DFT results

## ZrSn₃Te₇S (No. 6)
MACE-MPA-0 (machine-learned potential) results
remark: doubtful: it includes the strain energy of another functional's geometry
energy of mixing from ZrSn3S8 and ZrSn3Te8 in the P2/m structure: 7.145 meV/atom